Calculated properties

a Se vacancy plus one H atom near the interface of amorphous Al2O3 on monolayer WSe2 (1.6 Å from interface 1, on the WSe2 monolayer side) was studied in HISS (remark: one site in one model; includes a wider rearrangement of the stack; the passivant doesn't stay bonded at the defect; the defect moves or rebonds away from this site; its depth differs with its charge; not checked against measurements), where its E_bind of H (isolated-atom reference, positive = stable against loss of the atom), same charge 0 with and without the atom equals 2.80 eV, its H binding energy vs. the free atom, positive when bound, E_F at the 1L-WSe2 VBM equals 3.70 eV and its H binding energy vs. the free atom, positive when bound, E_F at the 1L-WSe2 mid-gap equals 2.80 eV.
Within PBEsol ΔSCF on r2SCAN+rVV10 geometries, a surface N atom (bonded to 3 Ga, and to C of the adsorbate; 0.1 Å below the adsorbate-free surface's top heavy atom) beside intact adsorbed HCOOH on GaN(10-10) (clean surface) (adsorbate coverage of 1.01 per nm²) (remark: its lab check passed, but had no case like this; at best metastable, as a reacted form is lower) is found to have an E_B(N 1s) (adsorbate-free surface E_vac = 0, calibrated to one experimental line) of 402.28 eV and a N 1s chemical shift referenced to the substrate's own N 1s line of 0.20 eV.
Within r2SCAN+rVV10, the band of the rock of CH3 bonded to N (mixed with the rock of CH3 bonded to C; the higher in wavenumber of 2 such; 3 modes per cell) at the reacting site before the step O-H* + O-Hf(NEtMe)3* → (O)2Hf(NEtMe)2* + HNEtMe (earlier: Hf(NEtMe)4 binds at O-H and loses NEtMe as HNEtMe) on amorphous SiO2 with 4.1 OH per nm² (1.5 nm² cell) (remark: not checked against measurements; one small patch, and a learned potential made the glass) is found to have an infrared intensity per cell for polarization perpendicular to the surface of 19 km/mol.
the gas-phase oxidative addition Ru(CH3)Cp(CO) + Cl2 → Ru(CH3)CpCl2(CO) was studied in r2SCAN-D4 on a saddle from the learned potential OrbMol-v2 (remark: not checked against measurements; DFT didn't confirm this saddle), where its E_el(TS) − ΣE_el(isolated reactants) for the singlet path equals -129.2 kJ mol⁻¹.
Within DD-PBE0 on HSE06 geometries, Pb on Si's site in β-Si3N4 [P63/m] (charge -1, spin 1/2, about Cs symmetry, nucleus: Si with 4 N at 1.66 to 1.77 Å, 3.08 Å from the atom with the most spin, mean of 2 alike) (remark: this charge is never the stable one) is found to have a Voronoi atomic spin population ρ of 0.006 electrons.
Dissolved Bi in ZrN [Fm-3m] (rich limits set by the pure elements or spontaneous vacancies, ignoring other compounds) was studied in r²SCAN (remark: this method missed its lab check), where its equilibrium E_a for Zr-vacancy-assisted diffusion from the ground-state site, Zr-rich equals 6.15 eV, its Q (V_N mechanism, equilibrium, Zr-rich, from the most stable site) equals 3.50 eV, its Q (V_Zr mechanism, equilibrium, N-rich, from the most stable site) equals 3.93 eV and its equilibrium E_a for N-vacancy-assisted diffusion from the ground-state site, N-rich equals 10.15 eV.
Within r²SCAN, a Ga atom (bonded to 4 O; 2.88 Å from the defect) at an O vacancy holding two H (charge +2; as one H on metal and a hydroxyl; the missing O was bonded to 2 Ga and 1 Zn; nearest metals Ga at 1.7 Å, Zn at 2.0 Å, Ga at 2.9 Å, Zn at 3.0 Å and Ga at 3.3 Å) in amorphous Ga-Zn oxide (Ga:Zn = 1:5) (remark: such values missed their lab check; a learned potential made the glass) is found to have a C_Q(⁷¹Ga) of -16.1 MHz and a quadrupolar asymmetry parameter η_Q of 0.05.
Within HSE, interstitial H near the interface of pseudomorphic Ge on Si(001) (5.8 Å from interface 1 into the Ge, q = +1: bonded to 2 Ge, q = -1: bonded to 1 Ge) (remark: one site in one model; this method missed its lab check) is found to have an E(+1/-1) − E_V, with E_V of Ge of 0.00 eV, a depth of the (+1/-1) transition level below the Ge conduction band edge of 0.45 eV, an E(+1/-1) − E_V, with E_V of Si of 0.96 eV and a depth of the (+1/-1) transition level below the Si conduction band edge of 0.17 eV.
Within r²SCAN, one H substituting for O in amorphous Ga-Sn-Zn oxide (Ga:Sn:Zn = 1:2:4) (remark: a learned potential made the glass; not checked against measurements) is found to have a standard deviation of the per-H reaction energy for H uptake by the vacancy from H2 gas across sites, charge state 0 when empty, +1 when filled, E_F at the conduction band minimum of 0.27 eV and a standard deviation of the per-H reaction energy for H uptake by the vacancy from H2 gas across sites, charge state +2 when empty, +1 when filled, E_F at the conduction band minimum of 0.34 eV.
Within r²SCAN, a Ga atom (bonded to 4 O at 1.81 to 1.85 Å) in a-InGaZnO (In:Ga:Zn = 1:4:1) (quenched structure 3, no defects) (remark: such values missed their lab check; a learned potential made the glass; the sign means little, as η is near 1) is found to have a C_Q(⁷¹Ga) of -8.2 MHz and a quadrupolar asymmetry parameter η_Q of 0.99.
Within TASK on r2SCAN geometries, anatase TiO2 (I41/amd) doped with W on 3.12% of the Ti sites (9.1×10²⁰ cm⁻³) (neutral dopants arranged periodically, fixed undoped r2SCAN cell, without spin-orbit interaction) (remark: not checked against measurements) is found to have an rms electron–impurity matrix element times supercell volume at momentum transfer 0.66 Å⁻¹, 0.12 eV from the band edge of 44 eV Å³.
an N vacancy with added F near the Al2SiO5/GaN(0001) interface (1.5 Å deep in GaN, interface 1, Ga-face (0001) GaN/Al2SiO5) was studied in HISS (remark: one site in one model; the defect moves or rebonds away from this site; includes a wider rearrangement of the stack; not checked against measurements), where its reaction energy ΔE of passivation by atom exchange with F2 molecules, for a Fermi level in the middle of the GaN band gap (ΔE < 0 if exothermic) equals -2.58 eV and its passivation energy E_pass (HF in, 1/2 H2 out, negative = exothermic) at midgap Fermi level of GaN equals 0.46 eV.
A freestanding 0.44-nm-thick (10-10)-oriented thin film of ditantalum nitride [P-3m1] (5 atomic planes, both surfaces truncated at the Ta plane 0.89 Å above the next Ta plane) was studied in PBEsol + non-self-consistent spin-orbit coupling on rescaled r2SCAN geometries, where its density of states at the Fermi level equals 1.36 states/(eV atom).
Within HSE, a Mn interstitial in 2H-molybdenum ditelluride (remark: a lower state may be missing; less sure for a partly filled d or f shell; this method missed its lab check) is found to have a (+1/0) CTL above the VBM of 0.44 eV, a (+1/0) CTL below the CBM of 0.77 eV, a (0/−1) CTL above the VBM of 1.04 eV and a (0/−1) CTL below the CBM of 0.16 eV.
[Mn(C2H3O2)(H2O)5]²⁺ dissolved in water (octahedral, quintet, ligand bound by 1 carboxyl O; ligand, in any protonation state: acetate) was studied in ωB97M-V/SMD//B3LYP-D4 with 12 explicit outer waters, where its intrinsic atomic orbital charge summed over the explicit outer waters equals 0.74 e.
A Ga atom (bonded to 5 O; 3.46 Å from the defect) at an O vacancy holding one H (charge +1; as H on metal; the missing O was bonded to 1 In and 2 Ga; nearest metals Ga at 1.7 Å, Ga at 1.8 Å, In at 2.6 Å, Ga at 3.3 Å and In at 3.7 Å) in amorphous indium gallium oxide with an atomic In:Ga ratio of 1:5 was studied in r²SCAN (remark: such values missed their lab check; a learned potential made the glass), where its C_Q(⁷¹Ga) equals -17.1 MHz and its quadrupolar asymmetry parameter η_Q equals 0.32.
Within HSE, O-deficient site (V_O) with added H close to the a-Al2O3/a-SiO2 interface (d_int = 1.7 Å (in a-SiO2, from interface #1)) (remark: one site in one model; shallow levels aren't counted; the passivant doesn't stay bonded at the defect) is found to have a preferred charge state for a Fermi level at the valence band top of amorphous Al2O3 of 3 e and a most stable charge state when E_F lies at the CBM of a-Al2O3 of -1 e.
An O atom (bonded to 2 In and 2 Zn; 2.89 Å from the defect) at interstitial H (charge -1; as a hydroxyl; nearest metals In at 2.6 Å, Zn at 2.6 Å, In at 2.6 Å, In at 2.9 Å and Zn at 2.9 Å) in amorphous indium zinc oxide with an atomic In:Zn ratio of 1:1 was studied in HSE06 on r2SCAN geometries (remark: such values missed their lab check; a learned potential made the glass; metals trap two of the electrons, and in HSE06 such forms are almost never as stable as charge +1; includes a lasting rearrangement of the glass), where its ¹⁷O C_Q equals -2.45 MHz.
A complex of Si-site B and O-site F in zircon-type hafnium silicate (charge -1, spin 1/2, about Cs symmetry, nucleus: Hf with 7 O at 2.09 to 2.32 Å and 1 F at 2.18 Å, 3.39 Å from the atom with the most spin) was studied in HSE (remark: this charge is never the stable one), where its Voronoi atomic spin population ρ equals 0.022 electrons, its PAW-sphere s spin population of the atom equals 0.001 electrons, its l = 1 component of the spin population in the atom's PAW sphere equals 0.001 electrons and its d-projected spin magnetization within the atom's PAW sphere equals 0.021 electrons.
Within LDA on rescaled PBEsol geometries, the solute element Mo at the (111)-oriented free surface of rhodium [Fm-3m] (surface: vicinal (332) (unreconstructed), step: B (close-packed, triangular microfacet), terrace width: 12.3 Å, line density: 1 Mo/8.0 Å of step, site: substitutional Mo_Rh in the step edge) is found to have a Mo magnetic moment of 0.0 Bohr magnetons.
Within LAK on r2SCAN geometries, a Ga atom (bonded to 4 O; 3.07 Å from the defect) at an O vacancy (charge +2; the missing O was bonded to 3 Ga; nearest metals Ga at 2.3 Å, Ga at 2.3 Å, Ga at 2.5 Å, Ga at 3.1 Å and Ga at 3.1 Å) in a-Ga2O3 (remark: such values missed their lab check; a learned potential made the glass) is found to have a C_Q(⁷¹Ga) of -27.2 MHz.
the reaction WOCl4* → WOCl3* + Cl* on Si-terminated tetragonal WSi2(112) precovered with 6.4 Cl per nm² (1.24 nm² cell) was studied in rev-vdW-DF2 (remark: this method missed its lab check on clean surfaces' barriers; the layer has a lower arrangement that the search missed; the surface itself rearranges; may include a further rebuilding of the surface; any barrier to entering the layer is left out; only an estimate, as no saddle converged), where its energy of the activated complex relative to the reactant in the gas phase equals 0.20 eV.
A complex of a substitutional S impurity and a substitutional Si impurity in diamond-cubic germanium (at the measured lattice, charge +1, spin 1/2, about Cs symmetry, nucleus: Ge with 4 Ge at 2.44 to 2.45 Å, 6.09 Å from the atom with the most spin) was studied in HSE, where its Voronoi atomic spin population ρ equals 0.024 electrons, its PAW-sphere s spin population of the atom equals 0.003 electrons and its l = 1 component of the spin population in the atom's PAW sphere equals 0.011 electrons.
2H-MoTe2 (space group P63/mmc) with Ta replacing 2% of the Mo atoms (2.6×10²⁰ cm⁻³) (non-SOC calculation, bulk layered phase, ordered array of charge-neutral dopants, undoped lattice constants from r2SCAN+rVV10) was studied in LAK on r2SCAN+rVV10 geometries (remark: not checked against measurements), where its free-hole count per dopant equals 1.